hexagonal lanthanum oxysulphide, (112̄0) plane strained biaxially by +2.4%; HSE06@PBE; calculated E_gap 4.09 eV
tetragonal Pb₂HfTiO₆ [I4/m], (001) plane strained biaxially by +0.8%; hybrid DFT (HSE06); calculated E_gap 3.47 eV
InAl4P5 [R3m], +1% uniaxial strain along [0001], other dimensions held; DFT-PBEsol; calculated E_gap 0.99 eV
orthorhombic Mg₃PAs [Pmm2], (001) plane strained biaxially by +2%; PW91; calculated E_gap 1.08 eV